half-Heusler GdPtSb by PBE0 → net magnetic moment 2.33 μB per atom
Fe2CoNi [Fm-3m], under an applied pressure of 6 GPa by LDA → net magnetic moment 1.85 μB per atom
Se [R-3] by r²SCAN+D3(BJ) → calculated band gap 1.45 eV [experiment: band gap 1.9 eV (rhombohedral (Se6 rings))]
Fe4AsP [P4mm], (001) biaxial strain, ε = +2.4% by PBEsol → density of states within about 0.4 eV of the Fermi level 1.000 states/eV per atom, largest spin moment on one atom 2.146 μB, mean in-plane stress, positive in tension 5.833 GPa